According to r2SCAN meta-GGA, a Ca substitutional on Si in glassy Si0.3333O0.6667 (averaged over sites, Fermi level at the valence band maximum, referenced to fcc Ca and bulk elemental Si) (remark: the same calculation in HSE06 failed its lab check; a learned potential made the glass) has a defect formation energy (q = 0) of 5.30 eV, a defect formation energy (q = -1) of 7.43 eV and a defect formation energy (q = -2) of 10.32 eV.